| crystal | symmetry | case | functional | remark | surface energy [J/m²] |
|---|---|---|---|---|---|
| Ba2N | R-3m | (11-20) surface, 7.8 Å film | r²SCAN | - | 0.24 |
| Ba<sub>2</sub>P | R-3m | (10-11) surface plane, film thickness 11.7 Å | PBEsol | - | 0.39 |
| ordered PdGe<sub>0.5</sub>Si<sub>0.5</sub> | Pmn2<sub>1</sub> | (100) surface plane, film thickness 5.2 Å | PBE | - | 1.10 |
| PdTeSe | P2<sub>1</sub>/c | (010) surface plane, film thickness 9.6 Å | PBE | - | 0.30 |
| ordered In<sub>0.6</sub>Ga<sub>0.4</sub>P<sub>0.6</sub>As<sub>0.4</sub> | R3m | (11-20) surface plane, film thickness 4.1 Å | PBE+D3 | doubtful: it includes the strain energy of another functional's geometry | 0.59 |
| MoHf | Cmmm | (010) surface plane, film thickness 7.4 Å | optB86b-vdW | doubtful: it includes the strain energy of another functional's geometry | 2.00 |
| anti-Ruddlesden-Popper Sr4Sb2O | I4/mmm | (100) surface, 9.9 Å film | PBE+D4 | doubtful: it includes the strain energy of another functional's geometry | 0.79 |
| GaIn<sub>5</sub>P<sub>6</sub> | P31m | (10-10) surface plane, film thickness 6.2 Å | PW91 | doubtful: it includes the strain energy of another functional's geometry | 0.59 |